Simulation summary

- a Si dangling bond (backed by two Si and one O) with added OH near the interface of La-doped HfO2/SiO2 on Si(001), 0.4 Å into the Si from interface 4, the lower (001) face of Si against SiO2: HISS (remark: one site in one model; shallow levels aren't counted; a lower structure may be missing) Fermi-level-independent charge state within the band gap of Si 0.00 e
- aqueous [NiCl4(H2O)2]²⁻ ion, octahedral, spin multiplicity 3: ωB97M-V/SMD//B3LYP-D4 with 12 explicit outer waters (remark: a species may have a lower form) sum of IAO charges on the outer-shell water molecules -0.43 e
- tetragonal (P42/nmc) Hf0.5Zr0.5O2 with Al on 6.25% of the cation sites, Ce on 3.12% of the cation sites and compensating vacancies on 1.56% of the O sites, stress-free, one quasi-random Zr15Hf14Al2CeO63 cell: r2SCAN+rVV10 (remark: not checked against measurements; the tetragonal cell is distorted, and is tetragonal only on average) shortest edge length of the pseudo-cubic unit cell 5.067 Å, pseudocubic lattice parameter bpc, with apc ≤ bpc ≤ cpc 5.083 Å, longest edge of the pseudocubic cell 5.202 Å
- zircon-type ZrSiO4, K interstitial defect (K(i)): DD-RSH-CAM (remark: a lower state may be missing; the carriers may be the host's own; this method missed its lab check) (+1/0) defect level above the top of the valence band 6.31 eV, (+1/0) defect level below the bottom of the conduction band 1.67 eV
- cubic IrAl in Pm-3m, no. 221, freestanding 3.14-nm-thick (100)-oriented thin film, 21 atomic planes, top and bottom surfaces terminated by aluminum: PBEsol on rescaled r2SCAN geometries DOS at EF 0.308 states/(eV atom)
- clean Cu(111) surface, Cl atom (bonded to 3 Cu of the surface; one of 3 alike) of reacted AsCl3 (split into As (on Cu) and 3 × Cl (on Cu)), surface coverage 1.14 nm⁻²: PBEsol ΔSCF on r2SCAN+rVV10 geometries (remark: its lab check passed, but had no case like this; other products may be lower) binding energy of the Cl 2p3/2 photoemission line (zero at the Fermi level, calibrated using one measured line) 198.39 eV
- wurtzite Al0.75Sc0.25N doped with 16.7% Ga on the cation sites, (0001) growth plane, -3% biaxial strain, one quasi-random Al28Sc12Ga8N48 simulation cell, free of domain walls: r2SCAN+rVV10 (remark: not checked against measurements) piezoelectric tensor element e33 1.20 C/m², piezoelectric tensor element e31 -0.77 C/m², piezoelectric tensor element e15 -0.51 C/m², e31,eff of a substrate-clamped thin film -1.25 C/m²
- amorphous phase of In-Ga-Zn-O with 3:1:2 cation stoichiometry, O atom (bonded to 2 In and 1 Zn; 2.81 Å from the defect) at interstitial H (charge +1; as a hydroxyl; nearest metals In at 2.4 Å, In at 2.6 Å, In at 2.8 Å, In at 2.9 Å and In at 3.4 Å): LAK on r2SCAN geometries (remark: such values missed their lab check; a learned potential made the glass; the sign means little, as η is near 1) C_Q(¹⁷O) 2.82 MHz
- gaseous Si(iPr)F2, name: difluoro(isopropyl)silicon: CCSD(T)//ωB97X-D3(BJ) (remark: not checked against measurements) vertical ionisation energy (VIE) 8.56 eV, adiabatic ionisation potential (AIP) 7.40 eV, VEA 1.05 eV, anion vertical detachment energy 2.27 eV
- monoclinic HfZrO4 (hafnium zirconate) in Pc, no. 7, defect pair of W incorporated on the Hf sublattice and a Zr monovacancy (W(Hf)–V(Zr)), polar orthorhombic phase, Hf and Zr in alternate (001) planes, charge -2, atom: O with 1 W at 1.83 Å, 1 Hf at 2.34 Å and 1 Zr at 2.39 Å, 1.8 Å from the defect: r2SCAN ΔSCF (remark: such values missed their lab check) O 1s BE shift referenced to the same crystallographic site in the pristine host 0.78 eV, O 1s core-level binding energy shift relative to the average over O sites in the perfect crystal 0.56 eV, initial-state O 1s binding-energy shift with respect to the corresponding site in the pristine crystal 1.11 eV, final-state term of the O 1s CLS (referenced to the equivalent site in the defect-free bulk) -0.33 eV
- reduced-density amorphous InGaZnO4 (ρ = 4.75 g cm⁻³), O atom (bonded to 1 In and 2 Ga at 1.83 to 2.27 Å), quenched, defect-free, sample ID 3: r2SCAN with semicore states (remark: such values missed their lab check; a learned potential made the glass) C_Q(¹⁷O) 5.01 MHz
- Si (elemental silicon), defect pair of a monovacancy and a H interstitial defect (V(Si)–H(i)), charge 0, spin 1/2, about Cs symmetry, nucleus: Si with 4 Si at 2.35 to 2.36 Å, 3.81 Å from the atom with the most spin, mean of 2 alike: PBEsol on HSE06 geometries (remark: the isotropic part lacks core polarization) ²⁹Si a_iso -26.2 MHz, silicon-29 dipolar hyperfine coupling constant (A∥ − A_iso)/2 -4.40 MHz
- 4-atom Nb nucleus on a W(110) substrate, lowest in energy among the heaped or upright isomers: r2SCAN+rVV10 minimum Nb–Nb distance within the cluster 2.38 Å, closest contact with a surface W atom 2.65 Å, sum of the Bader charges of the cluster atoms 1.02 e, cluster net spin magnetic moment from Hirshfeld analysis 0.0 μ_B, adhesion energy of the cluster to the support, without cluster relaxation energy (positive = attractive) 14.07 eV
- rutile magnesium difluoride in P4_2/mnm, no. 136, Sc incorporated on the Mg sublattice (Sc(Mg)): r2SCAN with HSE06 band edges (remark: less sure for a partly filled d or f shell; the host's gap may be too narrow; this method missed its lab check) (+1/0) defect level above the top of the valence band 7.69 eV, (+1/0) defect level below the bottom of the conduction band 1.78 eV
- product complex of the gas-phase protolysis Nb((CH3)3CN)(N(CH3)2)3 + HCOOH → Nb((CH3)3CN)(N(CH3)2)2(HCOO) + HN(CH3)2, singlet spin state: ωB97X-D3(BJ) r(H–N) for the bond made in the reaction 1.02 Å, MBO(H–N) for the bond formed during the reaction 0.94
- bare TiN(100), Mo atom (in ClMoO2; bonded to 2 O and Cl, and to N and Ti of the surface) of the adsorbed product of the step MoO2Cl2 → MoO2Cl* + Cl*, coverage 0.86 per nm²: PBEsol ΔSCF on r2SCAN+rVV10 geometries (remark: its lab check passed, but had no case like this; its calibration, in a metal, may not carry over; the product may have lower forms; less sure for a transition metal in a compound) binding energy of the Mo 3d5/2 photoemission line (zero at the Fermi level, calibrated using one measured line) 228.94 eV